Simulation summary

| Compound | Space group | System | Method | Remark | Result |
|---|---|---|---|---|---|
| HfZrO4 | Pc | W on Hf's site, polar orthorhombic phase, Hf and Zr in alternate (001) planes, charge +1, spin 1/2, about C1 symmetry, nucleus: O with 1 W at 2.03 Å, 1 Hf at 2.09 Å and 1 Zr at 2.20 Å, 2.03 Å from the atom with the most spin | r2SCAN on HSE06 geometries | - | e²qQ/h for ¹⁷O 2.92 MHz; Voronoi spin population of the atom 0.026 electrons |
| aqueous conversion of [Pb(C2H4NO2)2] (distorted seesaw, singlet, ligand bound by 2 amine N and 2 carboxyl O) to [Pb(C2H4NO2)2(H2O)] (square pyramidal, singlet, ligand bound by 2 amine N and 2 carboxyl O) | - | balanced by liquid water; ligand, in any protonation state: glycinate | ωB97M-V/SMD//B3LYP-D4 with no outer waters | not checked against measurements | standard Gibbs free energy change at 25 °C 15.8 kJ mol⁻¹ |
| gaseous Ti(OMe)3(OSiMe3) | - | name: trimethoxo(trimethylsiloxo)titanium | G0W0@ωB97X-D3(BJ)//ωB97X-D3(BJ) | not checked against measurements | binding energy of occupied level 1 counted down from the HOMO, degenerate levels counted once 10.0 eV; binding energy of occupied level 2 counted down from the HOMO, degenerate levels counted once 10.5 eV; binding energy of occupied level 3 counted down from the HOMO, degenerate levels counted once 10.7 eV; binding energy of occupied level 4 counted down from the HOMO, degenerate levels counted once 10.9 eV; binding energy of occupied level 5 counted down from the HOMO, degenerate levels counted once 11.2 eV; binding energy of occupied level 6 counted down from the HOMO, degenerate levels counted once 12.2 eV |
| H_O-doped rutile-type GeO₂ (P42/mnm) at 1.04% O-site occupancy (7.5×10^20 cm^-3) | - | periodic array of neutral dopants, at the undoped r2SCAN lattice, no spin-orbit coupling | DFT (r2SCAN) | not checked against measurements | Fermi level relative to the conduction band minimum of the undoped host at the same electron concentration with a jellium background 0.897 eV |
| amorphous Ga2O3 | - | Ga atom (bonded to 4 O; 3.85 Å from the defect) at an O vacancy (charge +2; the missing O was bonded to 3 Ga; nearest metals Ga at 2.1 Å, Ga at 2.2 Å, Ga at 3.0 Å, Ga at 3.1 Å and Ga at 3.3 Å) | DFT (r2SCAN) | not checked against measurements; a learned potential made the glass; without the cell's charged background, about 0.2 eV higher per unit of positive charge; with the core hole its sign may differ | Ga 1s XPS binding energy shift (initial-state approximation) referenced to the mean of all Ga sites in the defect-free film 0.56 eV; initial-state chemical shift of the Ga 1s XPS binding energy from the same atom's defect-free value 0.62 eV |
| the reaction Co(Me-amd)2* + O* → Co(Me-amd)* + CH3NC(CH3)(O)NCH3* on Co(0001) | - | Me-amd: N,N'-dimethylacetamidinate | harmonic transition-state theory on r2SCAN+rVV10//rev-vdW-DF2 | the same calculation in rev-vdW-DF2 missed its lab check on barriers; its magnetic state may differ from rev-vdW-DF2's; the saddle has no imaginary mode on a rigid slab; the barrier may be too low, as DFT didn't follow the whole path; DFT didn't follow the whole path | log10 of the forward rate constant in site⁻¹ s⁻¹ at 200 °C and unit coverages 0.6; log10 of the forward rate constant in site⁻¹ s⁻¹ at 300 °C and unit coverages 2.9; log10 of the forward rate constant in site⁻¹ s⁻¹ at 400 °C and unit coverages 4.5 |
| nitrided SiO2 on 4H-SiC(11-20) | - | O atom (bonded to 2 Si at 1.64 Å with an angle of 122°; 6.2 Å from the defect's centre; 3.8 Å into the amorphous SiO2 from the interface) at interstitial H (charge +1; 0.1 Å into the amorphous SiO2 from the interface) in a stack | PBEsol ΔSCF on HSE06 geometries | atoms' shifts narrowly missed their lab check; one small model of the interface | O 1s binding energy shift with respect to the same atom without the defect 0.32 eV; O 1s chemical shift due to initial-state effects, relative to the same atom in the defect-free system 0.31 eV; final-state contribution to the O 1s core-level shift relative to the same atom without the defect 0.01 eV |
| IGZO | P2/m | Oᵢ-Al_Ga, with its cations ordered, net spin 1 μB at charge +1 and 0 μB at charge 0 | hybrid DFT (HSE06) | from an extrapolated curve; such barriers missed their lab check, and real ones can be far lower | E_b (Marcus), electron capture, q = +1 0.16 eV; classical barrier to hole trapping by the defect in charge state 0, from configuration-coordinate curves 0.05 eV; activation barrier for capture of a hole at charge 0, Marcus model 0.07 eV |
| MoCl₅/AlN(101̄0), clean surface | - | coverage 1.08 per nm², intact | RPBE-D3//r2SCAN+rVV10 | not checked against measurements; partly dissociated, with a bond stretched by over 18%; at best metastable, as a reacted form is lower in r2SCAN+rVV10 | E_ads (negative for stable adsorption) -5.40 eV |
| reaction Ni(acac)2* → Ni(acac)* + acac* on Ni/Si-terminated NiSi(010) (axes b < a < c) | - | acac: acetylacetonate | RPBE//rev-vdW-DF2 | this method puts whole depositions too far uphill; may include a sideways shift of the top layer, which this method favours | energy change of the surface reaction, each species adsorbed on its own -0.46 eV |
| cobalt monosilicide | P2₁3 | freestanding 0.62 nm (110) film, 12 atomic layers, both faces Si-terminated and cut 0.58 Å above the next Co/Si layer, with 3.7 H atoms/nm² adsorbed in an ordered layer on the top face | PBEsol on rescaled r2SCAN geometries | not checked against measurements | [E(slab + n H) − E(slab) − (n/2) E(H₂)]/n without ZPE -0.52 eV |
| Nb_4 on hydroxylated α-Al₂O₃(0001) (15.3 bridging OH nm⁻²) | - | unreacted with the surface | r2SCAN+rVV10 | this method missed its lab check; may include a change of the surface itself; rests on an intact structure that is metastable against reacting with the surface | energy of the heaped or upright form relative to the flat-lying form 0.01 eV |
| SiH₂Cl₂* dissociation to SiHCl₂* + H* on the (111) face of Si-terminated CoSi₂ carrying 3.4 acetylacetonate per nm² | - | 1.49 nm² cell, acac: acetylacetonate | harmonic transition-state theory on r2SCAN+rVV10//rev-vdW-DF2 | the same calculation in rev-vdW-DF2 missed its lab check on clean surfaces' barriers; the layer has a lower arrangement that the search missed; the surface itself rearranges; counts from the reactant's rearranged layer; the top may be too high, as its layer is in a higher form than the reactant's | log10(s_r) at 300 °C, with s_r the reactive sticking coefficient without blocking by the layer -19.2 |
| zirconium orthosilicate | I4₁/amd | Y_Zr-La_Zr, charge 0, spin 1, about C1 symmetry, nucleus: Zr with 8 O at 2.05 to 2.30 Å, 2.12 Å from the atom with the most spin | r2SCAN on HSE06 geometries | the defect's images may have set the spin's place; the isotropic part is numerically unsure by about 3 MHz; the isotropic part lacks core polarization; in a test radical the isotropic part was over 25% off the all-electron value | ⁹¹Zr Fermi contact term A_iso 4.34 MHz |
| β-Si₃N₄(0001) (NH₂: 6.0 nm⁻², NH: 6.0 nm⁻²) | - | band of the less bonded N-H stretch of hydrogen-bonded NH2 bonded to Hf and Si (one mode per cell) at the reacting site before the step N-HfCl3* + NH3 → N-HfCl2(NH2)* + HCl (earlier: HfCl4 binds at N-H and loses Cl as HCl), 1.5 nm² cell | DFT (PBEsol) | not checked against measurements | absolute IR intensity A per cell (E-field perpendicular to the surface) 0.0 km/mol |
| Al8Mo3 | C2/m | off-center Cl on the Al site, the 4i Al site whose nearest neighbor is Al at 2.65 Å, cell with β = 101° | LAK + defect scattering theory | not checked against measurements; only the initial slope, as a whole at.% may add far less; may not be converged with the cell's size | direction-averaged residual resistivity per atomic percent in the dilute limit 18300 μΩ cm per at.% |